{"formula": "wurtzite GaN", "sg": "P63mc", "case": "Mn on Ga's site next to a vacancy of Ga, charge -2, spin 3/2, about Cs symmetry, nucleus: Ga with 4 N at 1.94 to 1.95 Å, 3.2 Å from the atom with the most spin, mean of 2 alike, the higher in isotropic coupling's size of 2 such", "xc": "hybrid DFT (HSE06)", "remark": "may be spin-contaminated", "⁶⁹Ga quadrupole coupling constant [MHz]": -3.86, "η": 0.28, "net spin within the atom's Voronoi cell [electrons]": 0.011, "s contribution to the site's PAW-sphere spin magnetisation [electrons]": 0.003, "integrated p spin density inside the atomic PAW sphere [electrons]": 0.005, "d-projected spin magnetization within the atom's PAW sphere [electrons]": 0.003}